Calculations on the (111) surface of fcc Co (8.1 Å thick layer) with PBE yield a net spin moment of 1.70 μB per atom.

Calculations on the (112̄0) surface of Cs₂PtC₂ (P3̄m1) (5.8 Å thick layer) with HSE06@PBE yield a CBM depth below vacuum of 0.61 eV.

With PET-OMAD-S (machine-learned potential), we obtain for WGeSi (Cmmm) a Hill-averaged shear modulus GH of 153.3 GPa, a polycrystalline Young's modulus (Hill) of 366.9 GPa, an isotropic Poisson ratio (VRH) of 0.196, a vL (polycrystal) of 6.037 km/s, a polycrystalline transverse sound velocity of 3.711 km/s and an elastic Debye temperature θD of 504.1 K.

With HSE06@PBE, we obtain for the (001) surface of NaMgF₃ (Pnma) (10.7 Å thick layer) a CBM depth below vacuum of 1.69 eV.

With PBEsol, we obtain for SnGe₂Si₉ (Cm) (remark: doubtful) an orientationally averaged electronic relative permittivity εr,∞ of 14.58 and a long-wavelength refractive index n∞ averaged over polarisation directions of 3.818.

With r2SCAN, we obtain for ScInO₃ (R3c) a ΔEf of -2.84 eV per atom.

Calculations on a neutral vanadium-on-W antisite in WVS₄ (Amm2) ((101̄0) biaxial strain ε = -3%, 24-atom cell, relative to the pure elements) with LDA (remark: doubtful: it includes the strain energy of another functional's geometry) yield a formation energy of -0.16 eV.

With r2SCAN, we obtain for GeSiCSn (Cm) a ΔEf of 0.42 eV per atom.

Calculations on Mo₂WC₃ (R32) with r2SCAN (remark: doubtful: it includes the strain energy of another functional's geometry) yield a mixing energy relative to WC and MoC in the P6̄m2 structure of -0.131 meV/atom.

Calculations on the (010) surface of TaNb2CN2 (Imm2) (8.8 Å film) with PBEsol yield an electron work function of 3.06 eV.

Calculations on a (001)-oriented film of Cd (about 11 Å thick, with manganese in place of the outermost cadmium) with vdW-DF2 yield a net spin moment of 1.66 μB per atom.

Calculations on the (110) surface of Ag₂Cd (Immm) (9.8 Å thick layer) with r2SCAN (remark: doubtful: it includes the strain energy of another functional's geometry) yield a surface energy per unit area of 0.82 J/m2.